Computed values

With DFT-PBE, we obtain for V3MoO6 [R3] (-1.2% uniaxial strain along [0001]) (remark: doubtful) a volume per atom of 10.1 Å3/atom.